First-principles data

HCl-modified H-Si(110) (originally one H on each top Si, 2.4 HCl/nm² added), recoil ejection of H from the surface, one trajectory with 4.033 eV imparted along the outward normal to the topmost atom, H, held to the surface by 1 H-Si bond, 1.25 nm² surface cell at 0 K by r2SCAN molecular dynamics → mag. moment on the H (atomic spheres, 2.03 fs) 0.00 μB, mag. moment on the H (atomic spheres, 4.58 fs) 0.00 μB, mag. moment on the H (atomic spheres, 8.29 fs) 0.31 μB, mag. moment on the H (atomic spheres, 13.4 fs) 0.35 μB